cubic SiC in F-43m, substitutional As on the C site at the (111) extrinsic stacking fault, net charge +1 e by PBEsol on r²SCAN geometries (remark: not checked against measurements) → dopant segregation energy at the site closest to the fault plane, taken from the side of the polar fault with the lower dopant energy, negative values meaning segregation is favored 0.072 eV, minimum segregation energy over sites near the planar fault, for the side of the polar fault on which the defect has the lower energy, negative if bound to the fault 0.015 eV
Ru in P63/mmc, Cu on Ru's site at the coherent twin boundary on (10-11) by RPBE on r²SCAN geometries (remark: not checked against measurements) → segregation energy at the smaller site in the fault plane (negative = bound) -0.353 eV
ZnSe in F-43m, interstitial Cu at the intrinsic stacking fault on (111), charge +1 by r²SCAN (remark: not checked against measurements) → minimum segregation energy over sites in the planar fault, for the side of the polar fault on which the defect has the lower energy, negative if bound to the fault 0.006 eV, minimum segregation energy over sites near the planar fault, for the side of the polar fault on which the defect has the lower energy, negative if bound to the fault -0.003 eV
hexagonal AlN in P63mc, Cd_Al at the (0001) I1 stacking fault, net charge -1 e by r²SCAN (remark: not checked against measurements) → dopant segregation energy at the site closest to the fault plane, taken from the side of the polar fault with the lower dopant energy, negative values meaning segregation is favored 0.097 eV, minimum segregation energy over sites near the planar fault, for the side of the polar fault on which the defect has the lower energy, negative if bound to the fault -0.063 eV
hexagonal ZnO in P63mc, Zn-site Na at the (11-20) prism-plane stacking fault, R = 1/2[1-101], q = -1 by r²SCAN (remark: not checked against measurements) → segregation energy at the site closest to the fault plane (negative = bound) -0.156 eV
Ag in place of one Ni atom 0.7 Å below the Si-terminated NiSi2(111) surface, Ag relaxes off the site by r²SCAN+rVV10 on rescaled rev-vdW-DF2 geometries (remark: the same calculation in rev-vdW-DF2 missed its lab check on pure metals; reference state: metastable, as a structure with a displaced host atom lies lower) → energy of segregation from the corresponding site 3.8 Å deep to this site (negative if favorable) -1.31 eV
cubic Mo in Im-3m, Fe substituting for Mo at the (112) coherent twin boundary by r²SCAN (remark: not checked against measurements) → segregation energy at the site closest to the fault plane (negative = bound) 0.005 eV, minimum segregation energy among sites near the fault, negative if attractive -0.177 eV
CoSi(100) slab with one Ta atom substituted at the Co site 0.1 Å below its Co/Si-terminated surface by BEEF-vdW on rescaled rev-vdW-DF2 geometries (remark: the same calculation in rev-vdW-DF2 missed its lab check on pure metals) → energy of segregation from the corresponding site 4.3 Å deep to this site (negative if favorable) -0.99 eV
cubic TiN in Fm-3m, Ti-site Al at the energy barrier top for 1/2[1-10] shear on (110) by PBEsol on r²SCAN geometries (remark: not checked against measurements) → segregation energy at the site closest to the fault plane (negative = bound) 0.026 eV, minimum segregation energy among sites near the fault, negative if attractive -0.059 eV
cubic Al3Sc in Pm-3m, Ge substituting for Al at the (111) coherent twin boundary, mirror twin by RPBE on rescaled r²SCAN geometries (VASP) (remark: not checked against measurements) → segregation energy at the site closest to the fault plane (negative = bound) -0.091 eV
GaAs in F-43m, Zn on Ga's site at the intrinsic stacking fault on (111), charge -1 by HSE06 on r²SCAN geometries (remark: not checked against measurements) → dopant segregation energy at the site closest to the fault plane, taken from the side of the polar fault with the lower dopant energy, negative values meaning segregation is favored 0.008 eV, minimum segregation energy over sites near the planar fault, for the side of the polar fault on which the defect has the lower energy, negative if bound to the fault -0.002 eV
cubic InAs in F-43m, Sb substituting for In at the (111) coherent twin boundary, rotation twin, q = 0 by PBEsol on r²SCAN geometries (remark: not checked against measurements) → segregation energy at the site closest to the fault plane (negative = bound) -0.030 eV, minimum segregation energy among sites near the fault, negative if attractive -0.064 eV
Al in Fm-3m, V on Al's site at the top of the slip by 1/6[11-2] on (111) by RPBE on r²SCAN geometries (remark: not checked against measurements; this method finds another magnetic state) → segregation energy at the site closest to the fault plane (negative = bound) 0.146 eV, minimum segregation energy among sites near the fault, negative if attractive 0.011 eV
cubic AlAs in F-43m, Ge substituting for Al at the (110) antiphase boundary, after a lateral shift from the ideal structure, charge state +1 by PBEsol on r²SCAN geometries (remark: not checked against measurements; the reference site may not be converged) → segregation energy at the site closest to the fault plane (negative = bound) -0.799 eV
hexagonal Si in P63/mmc, interstitial Na at the I3 (T2) stacking fault on (0001), net charge +1 e by PBEsol on rescaled r²SCAN geometries (VASP) (remark: not checked against measurements) → minimum segregation energy over sites in or beside the fault (negative for attraction) 0.009 eV
hexagonal Ge in P63/mmc, Ge-site Pb substitution at the I3 (T2) fault lying in the (0001) plane, net charge 0 e by PBEsol on rescaled r²SCAN geometries (VASP) (remark: not checked against measurements) → segregation energy at the site closest to the fault plane (negative = bound) -0.002 eV
hexagonal GaN in P63mc, substitutional As on the N site at the (0001) extrinsic stacking fault, net charge 0 e by PBEsol on r²SCAN geometries (remark: not checked against measurements) → segregation energy at the site closest to the fault plane (negative = bound) -0.070 eV, minimum segregation energy among sites near the fault, negative if attractive -0.082 eV
cubic BN in F-43m, In substituting for B at the (111) coherent twin boundary, rotation twin, q = 0 by PBEsol on r²SCAN geometries (remark: not checked against measurements) → segregation energy at the site closest to the fault plane (negative = bound) -0.225 eV, minimum segregation energy among sites near the fault, negative if attractive -0.292 eV
cubic ZnTe in F-43m, In substituting for Zn at the (111) coherent twin boundary, rotation twin, q = +1 by r²SCAN (remark: not checked against measurements) → dopant segregation energy at the site closest to the fault plane, taken from the side of the polar fault with the lower dopant energy, negative values meaning segregation is favored -0.013 eV
cubic Rh in Fm-3m, Ga substituting for Rh at the (111) coherent twin boundary by r²SCAN (remark: not checked against measurements) → segregation energy at the site closest to the fault plane (negative = bound) -0.064 eV, minimum segregation energy among sites near the fault, negative if attractive -0.066 eV
cubic Au in Fm-3m, Nb_Au at the (111) intrinsic stacking fault by RPBE on r²SCAN geometries (remark: not checked against measurements) → segregation energy at the site closest to the fault plane (negative = bound) 0.079 eV, minimum segregation energy among sites near the fault, negative if attractive 0.012 eV
cubic Cu in Fm-3m, substitutional Nb on the Cu site at the (111) extrinsic stacking fault by PBEsol on r²SCAN geometries (remark: not checked against measurements) → segregation energy at the site closest to the fault plane (negative = bound) -0.027 eV
GaSb in F-43m, Si on Ga's site at the intrinsic stacking fault on (111), charge +1 by r²SCAN (remark: not checked against measurements) → dopant segregation energy at the site closest to the fault plane, taken from the side of the polar fault with the lower dopant energy, negative values meaning segregation is favored -0.007 eV
C in place of one Ti atom 1.0 Å below the Si-terminated C54-TiSi2(111) surface, axes a < b < c, C relaxes off the site by BEEF-vdW on rescaled rev-vdW-DF2 geometries (remark: the same calculation in rev-vdW-DF2 missed its lab check on pure metals; the clean surface is partly reconstructed; reference state: metastable, as a structure with a displaced host atom lies lower) → energy of segregation from the corresponding site 4.7 Å deep to this site (negative if favorable) -2.09 eV